Simulation summary

According to optB86b-vdW, a PtS2 monolayer on a polar CuGaP2Se6 monolayer (commensurate √3×√3/1×1 stack, 30° relative rotation, matching strain applied to the polar layer, its dipole moment directed towards PtS2, which faces its copper side) (remark: not checked against measurements; the polarity is only the starting one, as the polar layer doesn't keep both) has an electrostatic potential jump across the slab, top minus bottom vacuum of -0.464 V.
According to rev-vdW-DF2, 1L-WSe2 on polar 1L-Ga2Se3 (α-In2Se3 type) (2×2 WSe2 on the tetrahedral side of a √3×√3 polar layer strained to match, 30° twist, P toward WSe2) (remark: not checked against measurements) has an electrostatic potential jump across the slab, top minus bottom vacuum of 1.063 V.